Compound & Space group & Case & Functional & Remark & Result \\
\hline
trigonal Ga2Cu2YBa & P-3m1 & - & PET-MAD-S 1.6 (machine-learned potential) & without LO-TO splitting & ω_max(Γ) 199 1/cm \\
4H-germanium & P63/mmc & uniaxially strained by +3% along [0001], zero transverse strain & LAK & - & strain energy 9.611 meV atom⁻¹; longitudinal stress in uniaxial tension (+) or compression (−) 4.115 GPa \\
monoclinic AlIrCa2O6 & C2/m & - & PBEsol & doubtful & volume 10.8 Å3/atom \\
tetragonal Zn2Pt2Sm & P4/mmm & - & MACE-MPA-0 (machine-learned potential) & - & c44 38.21 GPa; Poisson's ratio from the Hill-averaged bulk and shear moduli 0.359; polycrystalline P-wave velocity 3.537 km/s; polycrystalline transverse sound velocity 1.658 km/s; Debye characteristic temperature from elastic data 208.2 K \\
C10H22 & P-1 & at 0.5 GPa & CAM-B3LYP & - & theoretical bandgap 11.36 eV \\
rhombohedral WTa7 & R-3m & - & EAM (force field) & - & volume 17.7 Å3/atom \\
trigonal MoTa2S4Te2 & P3m1 & - & rev-vdW-DF2 & - & ΔEf -0.86 eV/atom \\
Ga3PAs2 & I-4m2 & - & PET-OMat-S (machine-learned potential) & - & bulk modulus B0 64 GPa \\
monoclinic IrAg2SrF8 & P2/m & - & HSE06 & - & maximum local spin moment 0.805 μ_B \\
monoclinic C6H4N2Se & P21/c & under 1.5 GPa & rVV10 & without LO-TO splitting & ω_max(Γ) 3134 1/cm \\
tetragonal GaInRh4Fe2 & P4/mmm & - & r2SCAN & doubtful: it includes the strain energy of another functional's geometry & ΔEf -0.46 eV/atom \\
monoclinic MoZn2O4 & C2/c & ε_[010] = +2.4%, uniaxial & HSE06 & - & theoretical direct band gap 1.175 eV \\